Calculations on C interstitial near the nitrided SiO$_{2}$/4H-SiC interface on the polar faces (0.6 Å into the amorphous SiO2 from interface 2, the C face, (000-1), of 4H-SiC against nitrided SiO2, bonded to 1 C + 3 Si at charge +2, bonded to 1 C + 2 Si at charge -4) with HISS (remark: one site in one model; shallow levels aren't counted; includes a wider rearrangement of the stack; the defect moves or rebonds away from this site; its depth differs with its charge) yield a most stable defect charge state at the valence-band edge of 4H-SiC of 2 e and a most stable charge state when E$_{F}$ lies at the CBM of 4H-SiC of -1 e.
With HSE06, we obtain for an interstitial C atom close to the interface between Al$_{2}$O$_{3}$ and 4H-SiC(0001) (3.6 Å into the 4H-SiC from interface 2, the C face, (000-1), of 4H-SiC against Al2O3, bonded to 1 C + 3 Si at charge +2, bonded to 1 C + 3 Si at charge -2) (remark: one site in one model; shallow levels aren't counted; includes a wider rearrangement of the stack) a most stable defect charge state at the valence-band edge of 4H-SiC of 2 e and a most stable charge state when E$_{F}$ lies at the CBM of 4H-SiC of -2 e.